Calculated properties

Crystal, Symmetry, Case, Functional, Result
Sb2SSeTe, "P21/m, monoclinic", "+3% biaxial strain in the (010) plane, other dimensions held", HSE06+D3(BJ), calculated min. direct gap 0.658 eV; E_strained − E_unstrained 8.962 meV/atom; mean biaxial stress (tension positive) 1.463 GPa
NaAg3SiSe4, "P-43m, cubic", on the lattice of NaAg3TiSe4, GW (G0W0 from HSE06), calculated min. direct gap 1.821 eV